## NP₂Zr₆ (space group C2/m)
DFT-r2SCAN results
450 nm reflectance: 51 %
550 nm reflectance: 52 %
633 nm reflectance: 52 %
650 nm reflectance: 52 %

## Ba₃O₇Sc₂ (space group I4/mmm)
DFT-r2SCAN results
450 nm reflectance: 5 %
550 nm reflectance: 4 %
633 nm reflectance: 6 %
650 nm reflectance: 6 %